With GGA-PBEsol, we obtain for Ga5N4As in R3m, rhombohedral a density of states within about 0.2 eV of the Fermi level of 0.184 states/eV per atom.
With GGA-PBEsol, we obtain for zirconium vanadium carbide (ZrV2C2) in Immm, orthorhombic a density of states within about 0.2 eV of the Fermi level of 0.369 states/eV per atom.
With GGA-PBEsol, we obtain for OsRhPtNi in Pmmm (+3.6% biaxial strain in the (010) plane, other dimensions held) a density of states within about 0.2 eV of the Fermi level of 1.651 states/eV per atom, a mean Fermi velocity of 2.730 10⁵ m/s, an energy relative to the unstrained cell of 66.27 meV/atom and a mean in-plane stress, positive in tension of 20.16 GPa.
Calculations on InAl3NSb3 in R3m with OFR2 yield a density of states within about 0.2 eV of the Fermi level of 0.114 states/eV per atom.
With HSE, we obtain for HfPdRuGa in F-43m a density of states within about 0.2 eV of the Fermi level of 0.552 states/eV per atom, a mean Fermi velocity of 5.074 10⁵ m/s, an elastic constant C11 of 136.0 GPa, an elastic constant C12 of 218.8 GPa and an elastic constant C44 of 83.23 GPa.
Calculations on the Ti-V-W compound TiV4W in F-43m, cubic with GGA-PBEsol yield a density of states within about 0.2 eV of the Fermi level of 1.533 states/eV per atom, a shear modulus (Hill average) of 43.87 GPa, a Young's modulus (Hill average) of 122.9 GPa, an elastic constant C11 of 280.9 GPa, an elastic constant C12 of 169.2 GPa and an elastic constant C44 of 37.30 GPa.
With r²SCAN-L, we obtain for NbRhCu4 in F-43m a density of states within about 0.2 eV of the Fermi level of 0.314 states/eV per atom.
With LDA, we obtain for Ti2CrIr2NiAl2 in P-4m2 a density of states within about 0.2 eV of the Fermi level of 0.573 states/eV per atom, a spin polarisation near the Fermi level of -30.82 %, a shear modulus (Hill average) of 92.58 GPa, a Young's modulus (Hill average) of 244.2 GPa, an elastic constant C11 of 372.6 GPa and an elastic constant C12 of 112.3 GPa.